First-principles data

HSE06 on r2SCAN geometries gives an O atom (neighbours Zn at 2.09 Å (which has 3 O), In at 2.10 Å (6 O), In at 2.25 Å (5 O), In at 2.33 Å (6 O); 2.57 Å from the defect) at an O vacancy (charge 0; the missing O was bonded to 1 In, 1 Ga and 2 Zn; nearest metals Zn at 1.5 Å, Ga at 2.0 Å, Zn at 2.3 Å, In at 2.9 Å and Ga at 3.3 Å) in InGaZnO₄ in the amorphous state (remark: such values missed their lab check; a learned potential made the glass) a ¹⁷O quadrupole coupling constant (C_Q) of 2.45 MHz and a η (EFG) of 0.16.